{"compound": "a-InGaZnO4 (cooling rate 3 K/ps)", "system": "O atom (bonded to 2 Ga and 1 Zn; 3.02 Å from the defect) at an O vacancy holding one H (charge -1; as H on metal; the missing O was bonded to 1 Ga and 3 Zn; nearest metals Zn at 2.0 Å, Ga at 2.0 Å, In at 2.1 Å, Zn at 2.8 Å and Ga at 2.9 Å)", "method": "HSE06 on r²SCAN geometries", "remark": "such values missed their lab check; a learned potential made the glass; metals trap two of the electrons, and in HSE06 such forms are almost never as stable as charge +1", "quadrupole coupling C_Q of ¹⁷O [MHz]": 4.90}
{"compound": "amorphous multicomponent oxide with In, Ga and Zn cations in a mole ratio of 3:1:1", "system": "O atom (bonded to 2 In and 1 Ga at 1.88 to 2.16 Å), defect-free, quenched sample 4", "method": "HSE06 on r²SCAN geometries", "remark": "such values missed their lab check; a learned potential made the glass", "quadrupole coupling C_Q of ¹⁷O [MHz]": -3.98}
{"compound": "amorphous In-Ga-Zn oxide (In:Ga:Zn = 2:2:1)", "system": "O atom (bonded to 1 In, 2 Ga and 1 Zn at 1.88 to 2.10 Å), defect-free, quenched sample 7", "method": "DFT-r2SCAN", "remark": "such values missed their lab check; a learned potential made the glass", "quadrupole coupling C_Q of ¹⁷O [MHz]": 3.96, "field-gradient asymmetry η": 0.79}
{"compound": "amorphous indium gallium oxide with an atomic In:Ga ratio of 1:1", "system": "O atom (bonded to 2 In and 2 Ga; 3.30 Å from the defect) at an O vacancy (charge 0; the missing O was bonded to 1 In and 2 Ga; nearest metals Ga at 1.4 Å, Ga at 1.6 Å, In at 2.6 Å, In at 3.8 Å and In at 3.9 Å)", "method": "LAK on r²SCAN geometries", "remark": "such values missed their lab check; a learned potential made the glass", "quadrupole coupling C_Q of ¹⁷O [MHz]": -2.96}
{"compound": "amorphous multicomponent oxide with In, Ga and Zn cations in a mole ratio of 1:3:2", "system": "O atom (bonded to 1 In, 1 Ga and 2 Zn at 1.95 to 2.20 Å), defect-free, quenched sample 3", "method": "HSE06 on r²SCAN geometries", "remark": "such values missed their lab check; a learned potential made the glass", "quadrupole coupling C_Q of ¹⁷O [MHz]": -2.16}
{"compound": "amorphous In-Zn oxide (In:Zn = 1:5)", "system": "O atom (of a hydroxyl; neighbours Zn at 2.01 Å (which has 4 O), Zn at 2.08 Å (5 O), In at 2.25 Å (5 O); H at 0.991 Å; 0.99 Å from the defect) at interstitial H (charge +1; as a hydroxyl; nearest metals Zn at 2.4 Å, In at 2.8 Å, Zn at 2.8 Å, Zn at 2.8 Å and In at 2.9 Å)", "method": "DFT-r2SCAN", "remark": "such values missed their lab check; a learned potential made the glass; includes a lasting rearrangement of the glass", "quadrupole coupling C_Q of ¹⁷O [MHz]": -4.64, "field-gradient asymmetry η": 0.26}
{"compound": "amorphous indium zinc oxide with an atomic In:Zn ratio of 1:1", "system": "O atom (bonded to 2 In and 1 Zn; 2.82 Å from the defect) at an O vacancy (charge +2; the missing O was bonded to 3 In and 2 Zn; nearest metals In at 2.0 Å, In at 2.4 Å, Zn at 2.5 Å, Zn at 2.7 Å and In at 2.7 Å)", "method": "DFT-r2SCAN", "remark": "such values missed their lab check; a learned potential made the glass", "quadrupole coupling C_Q of ¹⁷O [MHz]": 3.77, "field-gradient asymmetry η": 0.50}
{"compound": "amorphous multicomponent oxide with In, Ga and Zn cations in a mole ratio of 3:1:2", "system": "O atom (bonded to 4 In at 2.09 to 2.54 Å), defect-free, quenched sample 7", "method": "DFT-r2SCAN", "remark": "such values missed their lab check; a learned potential made the glass; the sign means little, as η is near 1", "quadrupole coupling C_Q of ¹⁷O [MHz]": -2.86, "field-gradient asymmetry η": 0.95}
{"compound": "amorphous multicomponent oxide with In, Ga and Zn cations in a mole ratio of 5:1:3", "system": "O atom (of a hydroxyl; neighbours In at 2.19 Å (which has 6 O), In at 2.21 Å (6 O), In at 2.44 Å (6 O); H at 0.966 Å; 0.97 Å from the defect) at interstitial H (charge +1; as a hydroxyl; nearest metals Zn at 2.3 Å, In at 2.6 Å, In at 2.7 Å, In at 2.7 Å and Zn at 3.0 Å)", "method": "LAK on r²SCAN geometries", "remark": "such values missed their lab check; a learned potential made the glass", "quadrupole coupling C_Q of ¹⁷O [MHz]": -7.52, "field-gradient asymmetry η": 0.52}
{"compound": "amorphous indium zinc oxide with an atomic In:Zn ratio of 1:3", "system": "O atom (bonded to 1 In and 3 Zn; 3.08 Å from the defect) at an O vacancy holding two H (charge +2; as one H on metal and a hydroxyl; the missing O was bonded to 1 In and 3 Zn; nearest metals Zn at 1.9 Å, Zn at 1.9 Å, In at 2.4 Å, Zn at 2.5 Å and Zn at 3.0 Å)", "method": "HSE06 on r²SCAN geometries", "remark": "such values missed their lab check; a learned potential made the glass", "quadrupole coupling C_Q of ¹⁷O [MHz]": 1.07}
{"compound": "amorphous multicomponent oxide with In, Ga and Zn cations in a mole ratio of 2:1:2", "system": "O atom (bonded to 2 In, 1 Ga and 1 Zn; 3.53 Å from the defect) at interstitial H (charge +1; as a hydroxyl; nearest metals Ga at 2.3 Å, Ga at 2.3 Å, Zn at 2.7 Å, In at 2.8 Å and Zn at 3.0 Å)", "method": "DFT-r2SCAN", "remark": "such values missed their lab check; a learned potential made the glass", "quadrupole coupling C_Q of ¹⁷O [MHz]": -3.40, "field-gradient asymmetry η": 0.65}
{"compound": "amorphous multicomponent oxide with In, Ga and Zn cations in a mole ratio of 4:1:1", "system": "O atom (bonded to 4 In; 3.32 Å from the defect) at interstitial H (charge +1; as a hydroxyl; nearest metals Ga at 2.4 Å, In at 2.6 Å, In at 2.6 Å, In at 2.9 Å and Ga at 3.2 Å)", "method": "DFT-r2SCAN", "remark": "such values missed their lab check; a learned potential made the glass", "quadrupole coupling C_Q of ¹⁷O [MHz]": -2.32, "field-gradient asymmetry η": 0.38}
{"compound": "amorphous multicomponent oxide with In, Ga and Zn cations in a mole ratio of 10:1:1", "system": "O atom (bonded to 3 In and 1 Zn; 2.86 Å from the defect) at an O vacancy holding one H (charge -1; as H on metal; the missing O was bonded to 3 In and 1 Zn; nearest metals In at 1.7 Å, In at 2.0 Å, In at 2.3 Å, In at 3.5 Å and In at 3.9 Å)", "method": "HSE06 on r²SCAN geometries", "remark": "such values missed their lab check; a learned potential made the glass; it may ionize in a larger cell; metals trap two of the electrons, and in HSE06 such forms are almost never as stable as charge +1", "quadrupole coupling C_Q of ¹⁷O [MHz]": 2.35}
{"compound": "amorphous multicomponent oxide with In, Ga and Zn cations in a mole ratio of 4:2:3", "system": "O atom (bonded to 1 In and 3 Zn at 1.98 to 2.16 Å), defect-free, quenched sample 4", "method": "LAK on r²SCAN geometries", "remark": "such values missed their lab check; a learned potential made the glass; the sign means little, as η is near 1", "quadrupole coupling C_Q of ¹⁷O [MHz]": -2.15}
{"compound": "Ga2O3 in the amorphous state", "system": "O atom (bonded to 4 Ga; 2.38 Å from the defect) at an O vacancy holding two H (charge +2; as one H on metal and a hydroxyl; the missing O was bonded to 3 Ga; nearest metals Ga at 1.8 Å, Ga at 1.9 Å, Ga at 2.2 Å, Ga at 2.8 Å and Ga at 2.9 Å)", "method": "DFT-r2SCAN", "remark": "such values missed their lab check; a learned potential made the glass", "quadrupole coupling C_Q of ¹⁷O [MHz]": 3.78, "field-gradient asymmetry η": 0.35}
{"compound": "amorphous indium zinc oxide with an atomic In:Zn ratio of 2:1", "system": "O atom (bonded to 3 In and 1 Zn; 2.79 Å from the defect) at interstitial H (charge -1; as H on metal; nearest metals In at 1.8 Å, In at 1.9 Å, Zn at 2.9 Å, In at 3.0 Å and Zn at 3.4 Å)", "method": "DFT-r2SCAN", "remark": "such values missed their lab check; a learned potential made the glass; usually not the lowest form at this charge", "quadrupole coupling C_Q of ¹⁷O [MHz]": -2.78, "field-gradient asymmetry η": 0.46}